Computed values

PBEsol ΔSCF on r²SCAN geometries run on wurtzite GaN in P63mc, Be on Ga's site next to Sc on Ga's site, charge -1, atom: Sc with 4 N at 2.04 to 2.11 Å, part of the defect (remark: such values missed their lab check, which had only other elements) finished: Sc 2p binding energy minus that of scandium substituting for gallium in charge state 0 = -0.43 eV
r²SCAN ΔSCF run on monoclinic O₂Zr, pair made of a H interstitial defect and Sc on the Zr site, charge 0, atom: Sc with 7 O at 2.10 to 2.21 Å and 1 H at 2.24 Å, part of the defect (remark: such values missed their lab check, which had only other elements) finished: Sc 2p binding energy minus that of scandium substituting for zirconium in charge state -1 = 0.27 eV, initial-state term of ΔEB(Sc 2p) (reference: Sc on the Zr site, defect charge -1) = 0.29 eV, final-state contribution to the Sc 2p core-level shift relative to Sc on the Zr site in charge state -1 = -0.02 eV